DFT results

Cs2MgPb (No. 63), neutral Pb_Mg center, 32-atom cell by HSE06 -> calculated largest Eg near the Fermi energy 0.298 eV